Relaxed structures from a DFT study of these cases:
- HfCl4 adsorbed on a full inhibitor layer of aniline (bound by aniline → C6H6N* + ½ H2; 3.5 per nm²) on W(110), with half a layer of O in threefold hollows (2×1)
- the reaction HfCl4 → HfCl3* + Cl* at a full inhibitor layer of aniline (bound by aniline → C6H6N* + ½ H2; 3.5 per nm²) on W(110), with half a layer of O in threefold hollows (2×1)
- the reaction [C6H6N]* + HfCl4 → Cl* + [C6H6N]HfCl3 at a full inhibitor layer of aniline (bound by aniline → C6H6N* + ½ H2; 3.5 per nm²) on W(110), with half a layer of O in threefold hollows (2×1)
- HfCl4 adsorbed on a full inhibitor layer of aniline (bound by aniline → C6H6N* + ½ H2; 3.5 per nm²), less one molecule per cell, on W(110), with half a layer of O in threefold hollows (2×1)
- the reaction [C6H6N]* + HfCl4 → Cl* + [C6H6N]HfCl3* at a full inhibitor layer of aniline (bound by aniline → C6H6N* + ½ H2; 3.5 per nm²), less one molecule per cell, on W(110), with half a layer of O in threefold hollows (2×1)
- the reaction HfCl4 → HfCl3* + Cl* at a full inhibitor layer of aniline (bound by aniline → C6H6N* + ½ H2; 3.5 per nm²), less one molecule per cell, on W(110), with half a layer of O in threefold hollows (2×1)

They can include metastable forms and reference structures, such as a clean host or a free molecule. Learned potentials proposed many of the starting structures, and made any amorphous part.

A slab (C36Cl4H36HfN6O12W96), relaxed in r2SCAN+rVV10 with the first 48 atoms held:
191
Lattice="13.7798 0 0 -3.9889 12.308 0 0 0 30" pbc="T T F"
W 4.714 0.513 6
W 11.604 0.513 6
W 0.363 1.538 6
W 7.253 1.538 6
W 2.901 2.564 6
W 9.791 2.564 6
W 5.439 3.59 6
W 12.329 3.59 6
W 1.088 4.615 6
W 7.978 4.615 6
W 3.626 5.641 6
W 10.516 5.641 6
W -0.725 6.667 6
W 6.165 6.667 6
W 1.813 7.692 6
W 8.703 7.692 6
W -2.538 8.718 6
W 4.351 8.718 6
W 0 9.744 6
W 6.89 9.744 6
W 2.538 10.77 6
W 9.428 10.77 6
W -1.813 11.795 6
W 5.077 11.795 6
W 0 0 8.235
W 6.89 0 8.235
W 2.538 1.026 8.235
W 9.428 1.026 8.235
W 5.077 2.051 8.235
W 11.967 2.051 8.235
W 0.725 3.077 8.235
W 7.615 3.077 8.235
W 3.264 4.103 8.235
W 10.154 4.103 8.235
W -1.088 5.128 8.235
W 5.802 5.128 8.235
W 1.45 6.154 8.235
W 8.34 6.154 8.235
W 3.989 7.18 8.235
W 10.879 7.18 8.235
W -0.363 8.205 8.235
W 6.527 8.205 8.235
W 2.176 9.231 8.235
W 9.066 9.231 8.235
W -2.176 10.257 8.235
W 4.714 10.257 8.235
W 0.363 11.282 8.235
W 7.253 11.282 8.235
W 4.716 0.515 10.469
W 11.605 0.515 10.468
W 0.356 1.531 10.489
W 7.245 1.53 10.489
W 2.879 2.567 10.456
W 9.768 2.565 10.455
W 5.427 3.596 10.49
W 12.318 3.596 10.488
W 1.09 4.618 10.469
W 7.979 4.617 10.469
W 3.619 5.633 10.491
W 10.509 5.632 10.489
W -0.748 6.668 10.455
W 6.142 6.667 10.455
W 1.802 7.698 10.488
W 8.692 7.698 10.487
W -2.536 8.72 10.468
W 4.353 8.72 10.469
W -0.007 9.735 10.489
W 6.883 9.735 10.488
W 2.516 10.771 10.455
W 9.406 10.77 10.454
W -1.824 11.801 10.487
W 5.065 11.801 10.488
W 4.96 2.167 12.613
W 11.849 2.165 12.61
W 1.335 6.268 12.611
W 8.223 6.268 12.61
W -2.292 10.371 12.609
W 4.598 10.371 12.611
W 2.565 1.014 12.679
W 9.454 1.014 12.683
W 0.776 3.067 12.749
W 7.664 3.064 12.75
W -1.061 5.116 12.682
W 5.828 5.117 12.684
W 4.04 7.167 12.75
W 10.93 7.166 12.746
W 2.202 9.219 12.682
W 9.093 9.219 12.68
W 0.413 11.27 12.748
W 7.303 11.269 12.747
W 6.802 0.018 12.755
W 13.691 0.015 12.751
W 3.173 4.126 12.761
W 10.066 4.12 12.755
W -0.451 8.224 12.754
W 6.441 8.225 12.752
O 0.971 1.322 13.88
O 7.863 1.325 13.888
O -0.894 3.411 13.861
O 5.994 3.413 13.863
O 4.238 5.43 13.893
O 11.126 5.427 13.885
O 2.371 7.518 13.861
O 9.263 7.517 13.858
O 0.61 9.529 13.885
O 7.502 9.53 13.886
O -1.256 11.621 13.861
O 5.634 11.619 13.861
N 1.902 3.882 14.503
N 8.795 3.882 14.48
N -1.72 7.98 14.48
N 5.173 7.992 14.477
N 1.545 12.078 14.48
N 8.436 12.08 14.481
H 4.938 0.535 14.803
H 11.823 0.533 14.804
H 1.28 4.624 14.834
H 8.197 4.647 14.802
H -2.323 8.739 14.804
H 4.572 8.754 14.801
H 11.26 3.264 15.4
H 4.366 3.368 15.445
H 0.744 7.335 15.384
H 7.652 7.384 15.368
H -2.883 11.4 15.364
H 4.014 11.51 15.418
C 2.244 3.067 15.624
C 9.129 3.101 15.635
C -1.386 7.188 15.628
C 5.525 7.216 15.63
C 1.886 11.295 15.634
C 8.767 11.293 15.632
C 3.581 2.818 15.948
C -0.064 6.874 15.938
C 6.855 6.921 15.934
C 10.088 10.965 15.937
C 10.454 2.805 15.958
C 3.214 11.033 15.97
H 0.197 2.67 16.116
H -0.167 10.973 16.147
H 7.075 2.852 16.185
H 3.479 6.967 16.213
H 10.339 6.953 16.186
H 6.715 11.091 16.211
C 1.23 2.454 16.366
C 8.101 2.613 16.444
C 11.364 6.7 16.436
C 0.862 10.772 16.426
C 4.51 6.729 16.455
C 7.739 10.832 16.458
C 3.897 1.885 16.927
C 10.738 1.98 17.045
C 0.219 6.027 17.009
C 7.157 6.092 17.012
C 10.37 10.142 17.027
C 3.508 10.212 17.057
H 4.935 1.676 17.16
H 1.251 5.789 17.246
H 8.195 5.866 17.237
C 1.545 1.512 17.33
H 11.771 1.757 17.292
H -2.378 9.895 17.258
H 4.544 10.011 17.309
C 8.391 1.798 17.529
C 4.82 5.916 17.535
C 11.653 5.865 17.504
C 1.162 9.965 17.513
C 8.027 10.02 17.544
C 2.882 1.203 17.602
H 0.754 0.981 17.846
C 9.711 1.462 17.823
C -0.809 5.506 17.784
C 6.143 5.574 17.805
C 2.487 9.666 17.824
C 9.343 9.657 17.825
H 7.584 1.405 18.135
H 10.845 5.468 18.109
H 0.359 9.543 18.108
H 3.131 0.353 18.234
H 4.023 5.528 18.157
H 7.22 9.647 18.165
H -0.586 4.842 18.609
H 6.378 4.92 18.638
H 9.933 0.813 18.662
H 2.718 9.022 18.663
H 9.564 9.013 18.668
Cl 2.19 4.07 19.492
Cl 5.244 1.528 20.021
Hf 3.007 2.076 20.371
Cl 1.544 0.276 20.558
Cl 3.126 2.698 22.586

A slab (C36H36N6O12W96), relaxed in r2SCAN+rVV10 with the first 48 atoms held:
186
Lattice="13.7798 0 0 -3.9889 12.308 0 0 0 27.5" pbc="T T F"
W 4.714 0.513 6
W 11.604 0.513 6
W 0.363 1.538 6
W 7.253 1.538 6
W 2.901 2.564 6
W 9.791 2.564 6
W 5.439 3.59 6
W 12.329 3.59 6
W 1.088 4.615 6
W 7.978 4.615 6
W 3.626 5.641 6
W 10.516 5.641 6
W -0.725 6.667 6
W 6.165 6.667 6
W 1.813 7.692 6
W 8.703 7.692 6
W -2.538 8.718 6
W 4.351 8.718 6
W 0 9.744 6
W 6.89 9.744 6
W 2.538 10.77 6
W 9.428 10.77 6
W -1.813 11.795 6
W 5.077 11.795 6
W 0 0 8.235
W 6.89 0 8.235
W 2.538 1.026 8.235
W 9.428 1.026 8.235
W 5.077 2.051 8.235
W 11.967 2.051 8.235
W 0.725 3.077 8.235
W 7.615 3.077 8.235
W 3.264 4.103 8.235
W 10.154 4.103 8.235
W -1.088 5.128 8.235
W 5.802 5.128 8.235
W 1.45 6.154 8.235
W 8.34 6.154 8.235
W 3.989 7.18 8.235
W 10.879 7.18 8.235
W -0.363 8.205 8.235
W 6.527 8.205 8.235
W 2.176 9.231 8.235
W 9.066 9.231 8.235
W -2.176 10.257 8.235
W 4.714 10.257 8.235
W 0.363 11.282 8.235
W 7.253 11.282 8.235
W 4.715 0.514 10.469
W 11.605 0.514 10.469
W 0.355 1.529 10.49
W 7.245 1.529 10.49
W 2.878 2.564 10.456
W 9.768 2.564 10.456
W 5.427 3.595 10.488
W 12.317 3.595 10.488
W 1.089 4.617 10.469
W 7.979 4.617 10.469
W 3.619 5.632 10.49
W 10.509 5.632 10.49
W -0.748 6.667 10.456
W 6.142 6.667 10.456
W 1.801 7.698 10.488
W 8.691 7.698 10.488
W -2.537 8.719 10.469
W 4.353 8.719 10.469
W -0.007 9.735 10.49
W 6.883 9.735 10.49
W 2.515 10.77 10.456
W 9.405 10.77 10.456
W -1.825 11.801 10.488
W 5.065 11.801 10.488
W 4.958 2.168 12.611
W 11.848 2.168 12.611
W 1.331 6.27 12.611
W 8.221 6.27 12.611
W -2.295 10.373 12.611
W 4.595 10.373 12.611
W 2.563 1.015 12.683
W 9.452 1.015 12.683
W 0.774 3.065 12.749
W 7.664 3.065 12.749
W -1.064 5.118 12.683
W 5.826 5.117 12.683
W 4.038 7.168 12.749
W 10.928 7.168 12.749
W 2.2 9.22 12.683
W 9.09 9.22 12.683
W 0.412 11.271 12.749
W 7.302 11.27 12.749
W 6.801 0.017 12.756
W 13.691 0.017 12.756
W 3.175 4.119 12.756
W 10.065 4.119 12.756
W -0.452 8.222 12.756
W 6.438 8.222 12.756
O 0.97 1.325 13.887
O 7.86 1.325 13.887
O -0.895 3.413 13.863
O 5.995 3.413 13.863
O 4.234 5.427 13.887
O 11.124 5.427 13.887
O 2.368 7.516 13.863
O 9.258 7.516 13.862
O 0.608 9.53 13.887
O 7.498 9.53 13.888
O -1.258 11.618 13.863
O 5.632 11.619 13.863
N 1.904 3.881 14.484
N 8.794 3.881 14.484
N -1.722 7.983 14.484
N 5.168 7.983 14.484
N 1.542 12.086 14.484
N 8.432 12.086 14.484
H 4.93 0.54 14.807
H 11.82 0.541 14.806
H 1.304 4.643 14.806
H 8.194 4.643 14.806
H -2.322 8.745 14.807
H 4.568 8.745 14.807
H 4.37 3.259 15.394
H 11.26 3.26 15.394
H 0.745 7.366 15.396
H 7.635 7.369 15.396
H -2.883 11.457 15.392
H 4.008 11.461 15.393
C 2.24 3.094 15.634
C 9.13 3.095 15.634
C -1.385 7.196 15.634
C 5.506 7.196 15.634
C 1.878 11.299 15.634
C 8.767 11.3 15.634
C 3.203 10.998 15.949
C 10.091 10.998 15.95
C 3.565 2.796 15.951
C 10.456 2.797 15.951
C -0.059 6.901 15.951
C 6.832 6.902 15.951
H 0.187 2.834 16.183
H 7.077 2.835 16.183
H 3.452 6.928 16.18
H 10.341 6.931 16.181
H -0.176 11.042 16.185
H 6.713 11.048 16.186
C 1.214 2.595 16.439
C 8.104 2.597 16.44
C 4.48 6.693 16.437
C 11.369 6.695 16.438
C 0.851 10.801 16.44
C 7.739 10.806 16.441
C 3.853 1.956 17.025
C 10.743 1.958 17.026
C 0.229 6.06 17.024
C 7.122 6.062 17.024
C 3.49 10.156 17.023
C 10.377 10.157 17.024
H 4.888 1.726 17.261
H 11.778 1.728 17.262
H 1.264 5.832 17.261
H 8.156 5.835 17.261
H -2.369 9.923 17.259
H 4.524 9.924 17.257
C 1.508 1.766 17.511
C 8.398 1.769 17.513
C 4.777 5.863 17.508
C 11.664 5.865 17.509
C 1.145 9.971 17.511
C 8.032 9.976 17.513
C 2.828 1.426 17.798
C 9.718 1.429 17.799
C -0.795 5.527 17.796
C 6.098 5.527 17.795
C 2.465 9.627 17.795
C 9.351 9.632 17.799
H 0.701 1.359 18.11
H 7.592 1.362 18.113
H 3.971 5.451 18.106
H 10.858 5.455 18.107
H 0.338 9.564 18.11
H 7.225 9.573 18.114
H 3.054 0.761 18.622
H 9.945 0.764 18.625
H -0.568 4.861 18.62
H 6.325 4.86 18.619
H 2.69 8.96 18.619
H 9.576 8.966 18.623

A slab (C36Cl4H36HfN6O12W96), relaxed in r2SCAN+rVV10 with the first 48 atoms held:
191
Lattice="13.7798 0 0 -3.9889 12.308 0 0 0 30" pbc="T T F"
W 4.714 0.513 6
W 11.604 0.513 6
W 0.363 1.538 6
W 7.253 1.538 6
W 2.901 2.564 6
W 9.791 2.564 6
W 5.439 3.59 6
W 12.329 3.59 6
W 1.088 4.615 6
W 7.978 4.615 6
W 3.626 5.641 6
W 10.516 5.641 6
W -0.725 6.667 6
W 6.165 6.667 6
W 1.813 7.692 6
W 8.703 7.692 6
W -2.538 8.718 6
W 4.351 8.718 6
W 0 9.744 6
W 6.89 9.744 6
W 2.538 10.77 6
W 9.428 10.77 6
W -1.813 11.795 6
W 5.077 11.795 6
W 0 0 8.235
W 6.89 0 8.235
W 2.538 1.026 8.235
W 9.428 1.026 8.235
W 5.077 2.051 8.235
W 11.967 2.051 8.235
W 0.725 3.077 8.235
W 7.615 3.077 8.235
W 3.264 4.103 8.235
W 10.154 4.103 8.235
W -1.088 5.128 8.235
W 5.802 5.128 8.235
W 1.45 6.154 8.235
W 8.34 6.154 8.235
W 3.989 7.18 8.235
W 10.879 7.18 8.235
W -0.363 8.205 8.235
W 6.527 8.205 8.235
W 2.176 9.231 8.235
W 9.066 9.231 8.235
W -2.176 10.257 8.235
W 4.714 10.257 8.235
W 0.363 11.282 8.235
W 7.253 11.282 8.235
W 2.876 2.566 10.447
W -0.742 6.664 10.442
W 9.402 10.776 10.45
W 4.708 0.517 10.452
W 11.599 0.51 10.464
W 0.348 1.533 10.492
W 7.246 1.527 10.49
W 9.77 2.574 10.459
W 5.431 3.592 10.489
W 12.312 3.599 10.495
W 1.083 4.612 10.465
W 7.983 4.626 10.509
W 3.629 5.626 10.481
W 10.503 5.653 10.512
W 6.151 6.66 10.478
W 1.798 7.694 10.482
W 8.701 7.71 10.498
W -2.538 8.726 10.454
W 4.35 8.716 10.472
W -0.013 9.732 10.474
W 6.873 9.726 10.51
W 2.515 10.766 10.452
W -1.829 11.803 10.475
W 5.064 11.8 10.486
W 4.949 2.171 12.594
W 11.846 2.152 12.627
W 1.316 6.259 12.599
W -2.297 10.371 12.601
W 6.785 -0.001 12.736
W 13.687 0.041 12.726
W 2.544 1.028 12.664
W 9.444 0.983 12.665
W 3.18 4.128 12.748
W -1.089 5.118 12.683
W 5.845 5.155 12.747
W 8.239 6.27 12.681
W 4.001 7.165 12.723
W 10.935 7.181 12.698
W -0.473 8.197 12.743
W 2.141 9.235 12.661
W 9.095 9.217 12.692
W 4.563 10.35 12.653
W 0.371 11.279 12.708
W 7.295 11.253 12.741
W 7.67 3.025 12.769
W 0.772 3.084 12.762
W 10.071 4.068 12.798
W 6.444 8.267 12.75
O 2.332 7.52 13.829
O -1.279 11.617 13.849
O 0.975 1.338 13.878
O 7.851 1.261 13.872
O 5.981 3.35 13.867
O -0.908 3.427 13.874
O 4.193 5.459 13.884
O 11.082 5.494 13.921
O 0.569 9.572 13.868
O 7.52 9.559 13.905
O 5.635 11.623 13.868
O 9.477 7.562 14.043
N 4.909 8.399 14.317
H 4.134 9.12 14.309
N 1.43 12.258 14.4
N 8.366 12.297 14.404
H 4.785 0.749 14.531
H 11.611 0.688 14.549
N 8.872 3.65 14.5
N 1.92 3.895 14.468
H 1.352 4.683 14.794
Cl 7.012 6.043 14.837
N -1.458 7.945 14.834
H 8.373 4.455 14.881
H -1.365 8.938 15.068
H -2.914 11.743 15.35
H 11.3 3.14 15.544
H 4.417 3.909 15.521
H -1.565 5.359 15.616
H 3.637 11.164 15.572
C 9.174 2.868 15.665
C 2.374 3.242 15.676
C -0.509 7.251 15.684
C 5.039 8.183 15.75
C 1.563 11.718 15.713
C 8.75 11.915 15.727
H 3.951 6.33 15.773
Hf 10.404 7.414 16.022
H 0.726 8.975 16.044
H 6.095 10.017 16.029
H 0.441 2.432 16.112
H 7.101 2.508 16.068
C 10.479 2.741 16.129
C 3.689 3.386 16.124
C -0.763 5.927 16.065
C -3.704 11.675 16.083
C 2.747 11.163 16.193
H -0.466 12.255 16.187
C 0.536 7.942 16.302
C 8.112 2.416 16.45
C 4.478 7.063 16.363
H 6.733 12.083 16.433
C 1.451 2.573 16.478
C 5.664 9.153 16.518
Cl 8.579 8.669 16.615
C 0.448 11.801 16.558
C 7.761 11.882 16.71
C -0.01 5.329 17.07
Cl 9.743 5.514 17.167
C 1.297 7.323 17.277
C 10.712 2.246 17.408
C 4.059 2.904 17.375
H -0.264 4.326 17.386
C -3.382 11.415 17.406
C 2.797 10.677 17.496
C 8.355 1.887 17.708
C 1.821 2.115 17.736
H 5.081 3.036 17.712
C 1.03 6.015 17.673
C 4.617 6.888 17.733
H 2.094 7.883 17.746
H -2.349 11.233 17.667
H 11.726 2.206 17.786
Cl -2.223 8.423 17.852
C 5.774 8.98 17.892
H 3.72 10.249 17.862
C 0.513 11.317 17.854
C 8.099 11.641 18.034
C 9.655 1.824 18.202
C 3.123 2.285 18.193
H 4.201 5.997 18.192
H 7.524 1.536 18.31
C 1.688 10.744 18.327
H 1.086 1.617 18.355
C 9.419 11.4 18.39
H 1.617 5.542 18.451
C 5.268 7.843 18.504
H 6.296 9.726 18.478
H -0.355 11.386 18.499
H 7.324 11.66 18.791
H 9.84 1.451 19.202
H 3.408 1.926 19.175
H 1.738 10.355 19.337
H 9.682 11.196 19.421
H 5.382 7.7 19.572

A slab (C36Cl4H36HfN6O12W96), relaxed in r2SCAN+rVV10 with the first 48 atoms held:
191
Lattice="13.7798 0 0 -3.9889 12.308 0 0 0 30" pbc="T T F"
W 4.714 0.513 6
W 11.604 0.513 6
W 0.363 1.538 6
W 7.253 1.538 6
W 2.901 2.564 6
W 9.791 2.564 6
W 5.439 3.59 6
W 12.329 3.59 6
W 1.088 4.615 6
W 7.978 4.615 6
W 3.626 5.641 6
W 10.516 5.641 6
W -0.725 6.667 6
W 6.165 6.667 6
W 1.813 7.692 6
W 8.703 7.692 6
W -2.538 8.718 6
W 4.351 8.718 6
W 0 9.744 6
W 6.89 9.744 6
W 2.538 10.77 6
W 9.428 10.77 6
W -1.813 11.795 6
W 5.077 11.795 6
W 0 0 8.235
W 6.89 0 8.235
W 2.538 1.026 8.235
W 9.428 1.026 8.235
W 5.077 2.051 8.235
W 11.967 2.051 8.235
W 0.725 3.077 8.235
W 7.615 3.077 8.235
W 3.264 4.103 8.235
W 10.154 4.103 8.235
W -1.088 5.128 8.235
W 5.802 5.128 8.235
W 1.45 6.154 8.235
W 8.34 6.154 8.235
W 3.989 7.18 8.235
W 10.879 7.18 8.235
W -0.363 8.205 8.235
W 6.527 8.205 8.235
W 2.176 9.231 8.235
W 9.066 9.231 8.235
W -2.176 10.257 8.235
W 4.714 10.257 8.235
W 0.363 11.282 8.235
W 7.253 11.282 8.235
W 2.876 2.566 10.447
W -0.742 6.664 10.442
W 9.401 10.776 10.449
W 4.708 0.517 10.452
W 11.6 0.509 10.465
W 0.349 1.533 10.492
W 7.246 1.527 10.49
W 9.77 2.575 10.459
W 5.43 3.592 10.489
W 12.313 3.598 10.495
W 1.083 4.612 10.466
W 7.983 4.626 10.509
W 3.629 5.625 10.482
W 10.504 5.653 10.513
W 6.151 6.66 10.477
W 1.798 7.693 10.482
W 8.701 7.71 10.498
W -2.539 8.726 10.454
W 4.35 8.717 10.472
W -0.013 9.732 10.475
W 6.873 9.725 10.511
W 2.515 10.766 10.453
W -1.83 11.802 10.476
W 5.064 11.8 10.486
W 4.949 2.171 12.592
W 11.846 2.153 12.628
W 1.314 6.26 12.598
W -2.297 10.37 12.6
W 13.687 0.042 12.727
W 2.544 1.028 12.663
W 9.445 0.984 12.664
W 3.18 4.127 12.75
W -1.09 5.118 12.684
W 5.844 5.155 12.747
W 8.24 6.272 12.682
W 4 7.164 12.722
W 10.935 7.181 12.699
W -0.474 8.197 12.742
W 6.445 8.267 12.746
W 2.139 9.234 12.66
W 9.097 9.219 12.692
W 4.563 10.35 12.656
W 0.371 11.279 12.707
W 7.296 11.255 12.741
W 2.797 12.307 12.736
W 7.67 3.027 12.769
W 0.772 3.085 12.763
W 10.071 4.067 12.8
O 2.333 7.518 13.83
O -1.278 11.617 13.849
O 0.976 1.338 13.878
O 7.851 1.261 13.869
O 5.979 3.349 13.867
O -0.908 3.427 13.875
O 4.193 5.461 13.886
O 11.08 5.494 13.923
O 0.567 9.571 13.867
O 7.52 9.558 13.901
O 5.637 11.625 13.869
O 9.474 7.561 14.044
N 4.911 8.409 14.308
H 4.116 9.111 14.291
N 1.43 12.259 14.399
N 8.369 12.294 14.407
H 4.788 0.753 14.528
N 8.872 3.648 14.501
N 1.921 3.894 14.47
H 11.613 0.682 14.558
H 1.353 4.682 14.797
Cl 7.012 6.042 14.836
N -1.464 7.946 14.836
H 8.374 4.452 14.884
H -1.375 8.939 15.07
H -2.904 11.723 15.326
H 11.298 3.138 15.549
H 4.415 3.924 15.528
H -1.555 5.359 15.614
H 3.62 11.134 15.571
C 9.171 2.862 15.664
C 2.377 3.243 15.678
C -0.509 7.256 15.682
C 5.047 8.208 15.741
C 1.556 11.723 15.715
C 8.765 11.911 15.727
H 3.992 6.338 15.777
Hf 10.398 7.408 16.023
H 0.715 8.987 16.045
H 6.069 10.064 16.006
H 0.448 2.419 16.11
H 7.098 2.496 16.062
C 10.476 2.736 16.131
C 3.69 3.398 16.13
C -0.752 5.929 16.059
C -3.687 11.662 16.068
C 2.732 11.15 16.194
H -0.462 12.296 16.192
C 0.534 7.952 16.298
C 8.109 2.405 16.445
C 4.506 7.084 16.363
C 1.457 2.567 16.478
C 5.656 9.195 16.502
H 6.758 12.093 16.457
Cl 8.57 8.66 16.619
C 0.445 11.827 16.562
C 7.788 11.886 16.722
C 0.01 5.331 17.057
Cl 9.74 5.505 17.165
C 1.307 7.332 17.264
C 10.706 2.239 17.409
C 4.059 2.921 17.383
H -0.236 4.326 17.37
C -3.351 11.399 17.387
C 2.776 10.665 17.497
H -2.317 11.207 17.633
C 8.35 1.87 17.701
C 1.827 2.114 17.738
H 5.08 3.061 17.722
C 1.052 6.02 17.654
C 4.65 6.92 17.733
H 2.104 7.894 17.73
H 11.719 2.203 17.791
Cl -2.229 8.404 17.856
C 5.769 9.034 17.877
H 3.692 10.222 17.862
C 0.505 11.346 17.859
C 8.14 11.645 18.042
C 9.649 1.81 18.199
C 3.125 2.296 18.199
H 4.251 6.025 18.199
H 7.518 1.513 18.298
C 1.671 10.753 18.331
H 1.094 1.61 18.355
H 1.65 5.545 18.423
C 9.462 11.393 18.382
C 5.284 7.892 18.497
H 6.273 9.796 18.458
H -0.358 11.436 18.507
H 7.375 11.671 18.809
H 9.832 1.434 19.198
H 3.41 1.941 19.183
H 1.717 10.368 19.342
H 9.736 11.187 19.41
H 5.401 7.76 19.566

A slab (C30ClH30N5O12W96), relaxed in r2SCAN+rVV10 with the first 48 atoms held:
174
Lattice="13.7798 0 0 -3.9889 12.308 0 0 0 30" pbc="T T F"
W 4.714 0.513 6
W 11.604 0.513 6
W 0.363 1.538 6
W 7.253 1.538 6
W 2.901 2.564 6
W 9.791 2.564 6
W 5.439 3.59 6
W 12.329 3.59 6
W 1.088 4.615 6
W 7.978 4.615 6
W 3.626 5.641 6
W 10.516 5.641 6
W -0.725 6.667 6
W 6.165 6.667 6
W 1.813 7.692 6
W 8.703 7.692 6
W -2.538 8.718 6
W 4.351 8.718 6
W 0 9.744 6
W 6.89 9.744 6
W 2.538 10.77 6
W 9.428 10.77 6
W -1.813 11.795 6
W 5.077 11.795 6
W 0 0 8.235
W 6.89 0 8.235
W 2.538 1.026 8.235
W 9.428 1.026 8.235
W 5.077 2.051 8.235
W 11.967 2.051 8.235
W 0.725 3.077 8.235
W 7.615 3.077 8.235
W 3.264 4.103 8.235
W 10.154 4.103 8.235
W -1.088 5.128 8.235
W 5.802 5.128 8.235
W 1.45 6.154 8.235
W 8.34 6.154 8.235
W 3.989 7.18 8.235
W 10.879 7.18 8.235
W -0.363 8.205 8.235
W 6.527 8.205 8.235
W 2.176 9.231 8.235
W 9.066 9.231 8.235
W -2.176 10.257 8.235
W 4.714 10.257 8.235
W 0.363 11.282 8.235
W 7.253 11.282 8.235
W 9.764 2.567 10.449
W 4.715 0.518 10.472
W 11.602 0.511 10.469
W 0.355 1.531 10.489
W 7.243 1.529 10.493
W 2.881 2.572 10.458
W 5.427 3.6 10.494
W 12.316 3.592 10.485
W 1.088 4.617 10.466
W 7.976 4.617 10.472
W 3.624 5.64 10.495
W 10.506 5.63 10.489
W -0.754 6.665 10.452
W 6.145 6.667 10.45
W 1.794 7.704 10.481
W 8.694 7.694 10.488
W -2.535 8.718 10.465
W 4.344 8.73 10.471
W -0.009 9.735 10.487
W 6.87 9.736 10.496
W 2.521 10.772 10.467
W 9.407 10.769 10.452
W -1.824 11.803 10.487
W 5.062 11.804 10.499
W 4.953 2.18 12.615
W 11.845 2.167 12.609
W 1.309 6.26 12.596
W 8.223 6.275 12.627
W -2.289 10.374 12.612
W 13.687 0.019 12.749
W 2.558 1.022 12.682
W 9.446 1.003 12.675
W 7.657 3.062 12.748
W 10.066 4.109 12.747
W -1.071 5.112 12.678
W 5.821 5.136 12.696
W 3.994 7.148 12.704
W 10.925 7.163 12.75
W 6.466 8.222 12.685
W 2.16 9.216 12.678
W 9.113 9.22 12.671
W 4.566 10.334 12.694
W 0.399 11.275 12.746
W 7.295 11.272 12.745
W 6.802 0.002 12.759
W 0.78 3.07 12.752
W 3.176 4.125 12.777
W -0.465 8.22 12.758
O 2.346 7.493 13.832
O 7.536 9.52 13.847
O 0.964 1.325 13.884
O 7.854 1.322 13.882
O -0.894 3.41 13.858
O 5.992 3.424 13.869
O 11.118 5.42 13.884
O 4.239 5.483 13.912
O 9.251 7.51 13.866
O 0.593 9.535 13.894
O -1.269 11.627 13.863
O 5.648 11.656 13.878
N 1.908 3.868 14.498
N 8.8 3.873 14.473
N -1.728 7.973 14.485
N 1.506 12.124 14.461
N 8.428 12.083 14.473
H 4.893 0.593 14.749
Cl 5.008 8.602 14.654
H 11.809 0.532 14.795
H 1.325 4.641 14.826
H 8.214 4.647 14.789
H -2.331 8.733 14.808
H 4.356 3.178 15.399
H 11.268 3.24 15.373
H 0.748 7.396 15.403
H -2.881 11.493 15.39
H 3.953 11.67 15.509
C 2.225 3.067 15.643
C 9.139 3.095 15.631
C -1.381 7.19 15.636
C 8.771 11.305 15.627
C 1.827 11.399 15.66
C 10.464 2.789 15.94
C 10.099 11.025 15.949
C 3.542 2.734 15.957
C -0.05 6.918 15.955
H -0.237 11.03 16.101
C 3.144 11.219 16.071
H 0.166 2.858 16.193
H 7.087 2.858 16.199
H 10.349 6.89 16.18
H 6.719 11.024 16.173
C 1.187 2.592 16.447
C 11.38 6.672 16.436
C 7.748 10.802 16.434
C 0.784 10.882 16.434
C 8.115 2.62 16.452
C 3.81 1.884 17.028
C 10.753 1.964 17.026
C 0.252 6.084 17.029
C 10.395 10.2 17.032
C 3.416 10.497 17.229
H 4.838 1.623 17.262
H 11.788 1.728 17.256
H 1.29 5.879 17.268
H -2.348 9.984 17.271
C 1.462 1.752 17.515
C 8.412 1.81 17.538
C 11.688 5.847 17.508
C 8.052 9.99 17.516
H 4.447 10.361 17.538
C 1.063 10.164 17.586
C 2.773 1.377 17.799
C 9.73 1.461 17.818
C -0.766 5.534 17.798
C 9.375 9.669 17.809
C 2.382 9.961 17.985
H 0.646 1.363 18.114
H 10.887 5.425 18.105
H 7.249 9.586 18.123
H 7.607 1.426 18.155
H 0.25 9.746 18.169
H 2.983 0.703 18.621
H -0.529 4.873 18.623
H 9.608 9.016 18.642
H 9.957 0.81 18.654
H 2.598 9.391 18.88
